Crystal & Space group & System & Functional & Result \\
\hline
SrCu4Sn2 & I4/mcm & (100) surface & DFT (r2SCAN) & surface energy 0.90 J m-2 \\
Rb2SnO2 & P-1 & - & G0W0@r2SCAN (with r2SCAN's spin-orbit coupling added) & calculated smallest direct gap from G0W0 with spin-orbit coupling 3.21 eV; smallest vertical gap minus band gap by single-shot GW including spin-orbit effects 0.00 eV \\
Ti₅Te₄ & I4/m, No. 87 & - & DFT (r2SCAN) & total magnetic moment per atom 0.00 μB/atom \\
Ti₃Mo₃B₄ & Amm2, No. 38 & - & DFT (r2SCAN) & density ρ 6.94 g/cc; energy relative to competing phases 8 meV/atom; cohesive energy (E_coh) 6.29 eV atom⁻¹; total DOS at the Fermi energy 0.27 per eV per atom \\